First-principles data

α-Al2O3, Al-site Hf, defect charge 0, electron spin 1/2, point symmetry ~C3 by DFT-HSE06 -> net unpaired spin on all aluminum atoms combined 0.05 electrons, net unpaired spin on all hafnium atoms combined 0.62 electrons, net unpaired spin on all oxygen atoms combined 0.33 electrons
AlN, Al vacancy neighboring Al-site B, defect charge -2, electron spin 1/2, point symmetry ~C1 by DD-PBE0 on HSE06 geometries -> net unpaired spin on all aluminum atoms combined 0.01 electrons, net unpaired spin on all boron atoms combined -0.01 electrons, net unpaired spin on all nitrogen atoms combined 1.00 electrons
monoclinic HfO2 (P21/c), Al on Hf's site, charge 0, spin 1/2, about C1 symmetry by PBEsol on HSE06 geometries (remark: a lower, rearranged state exists) -> net unpaired spin on all aluminum atoms combined -0.01 electrons, net unpaired spin on all hafnium atoms combined -0.03 electrons, net unpaired spin on all oxygen atoms combined 1.04 electrons
Si, substitutional Zn dopant neighboring a substitutional Al dopant, net charge 0, electron spin 1/2, roughly Cs local symmetry by PBEsol on HSE06 geometries (remark: the cell is far too small for this state) -> net unpaired spin on all aluminum atoms combined 0.01 electrons, net unpaired spin on all silicon atoms combined 0.93 electrons, net unpaired spin on all zinc atoms combined 0.06 electrons